crystal, symmetry, method, B0 [GPa], measured
rutile GeO2, -, PET-OMat-S (machine-learned potential), 198, "bulk modulus 265 GPa (rutile type, K' fixed at 4, high-pressure X-ray diffraction)"
SnPbSi6, "P-42m, tetragonal", MACE-MPA-0 (machine-learned potential), 65, -
BaHfS3, P4mm, PET-OMAD-S+D3(BJ) (machine-learned potential), 84, -
VCo3N, "Pm-3m, cubic", SevenNet-l3i5 (machine-learned potential), 219, -